Task: estimate the r²SCAN molecular dynamics result for one impact of a neutral 4 eV Xe atom on clean (111)-oriented platinum surface (angle to normal: 45°, impact parameters: 0.92 Å and 1.05 Å (two top-layer Pt atoms), slab temperature: 0 K, depth origin: topmost host atom, positive downward) (remark: one trajectory, not a mean).
Answer: projectile depth in the 154.1 fs snapshot -2.06 Å, projectile depth in the 178.1 fs snapshot -2.17 Å, projectile depth in the 214.1 fs snapshot -2.56 Å, projectile depth in the 250.1 fs snapshot -3.02 Å, projectile depth in the 322.1 fs snapshot -3.96 Å and projectile depth in the 358.1 fs snapshot -4.42 Å

Q: What does r²SCAN molecular dynamics give for one impact of a neutral 15 eV He atom on clean (100)-oriented tungsten surface (normally incident, aimed 1.81 Å from one top-layer W atom and 1.89 Å from another, substrate temperature 0 K, depths relative to the highest substrate atom, negative above it) (remark: one trajectory, not a mean)?
A: The projectile depth in the 301.3 fs snapshot is 6.57 Å.

Q: What does r²SCAN molecular dynamics give for one impact of a neutral 25 eV Ar atom on Si(100)-(2×1), with one Cl on each dimer atom (incident along the normal, on a line that passes 1.91 Å from Si 1.2 Å below the top and 0.14 Å from Si 2.5 Å below the top, slab at 0 K, depths below the host's highest atom, negative above it) (remark: the slab is thin for this impact; one trajectory, not a mean)?
A: The projectile depth in the 37.3 fs snapshot is -0.66 Å, the projectile depth in the 43.4 fs snapshot is -0.02 Å, the projectile depth in the 57.3 fs snapshot is 1.11 Å, the projectile depth in the 103.3 fs snapshot is 1.72 Å, the projectile depth in the 269.2 fs snapshot is 2.89 Å and the projectile depth in the 389.2 fs snapshot is 3.99 Å.